First-principles data

[HSE06 on r²SCAN geometries] low-density a-InGaZnO4 (ρ = 4.75 g/cm³), O atom (bonded to 1 Ga and 2 Zn at 1.87 to 1.98 Å), defect-free quenched configuration #4 (remark: such values missed their lab check; a learned potential made the glass): ¹⁷O NMR quadrupolar coupling parameter C_Q = 4.66 MHz